| formula | space group | case | functional | IP [eV] |
|---|---|---|---|---|
| monoclinic Cd2Cu2Ba2S5 | C2/m | (100) face, 13.2 Å film | BEEF-vdW | 3.98 |
| CaCdPH | P63mc | (11-20) surface, 10.5 Å film | r2SCAN meta-GGA | 4.44 |
| tetragonal MgRa2F6 | I4/mmm | (100) face, 8.2 Å film | r2SCAN+D4+SOC | 7.42 |
| orthorhombic AlSiP3 | Pnma | (001) face, 12.1 Å film | DFT-LDA | 5.29 |
| AgBSe2 | - | two-dimensional (2D) nanosheet | mBEEF | 5.95 |
| Sn3S4Se2 | - | neutral antisite selenium on the tin sublattice (SeSn) (next to 5 S and 1 Se) in a sheet, 27-atom cell | DFT (PBEsol) | 6.14 |
| tetragonal rubidium uranate (Rb2UO4) | I4/mmm | (100) face, 6.5 Å film | r2SCAN meta-GGA | 3.06 |
| trigonal K2CsAt3 | P-3m1 | (11-20) face, 10.4 Å film | DFT (PBEsol) | 5.12 |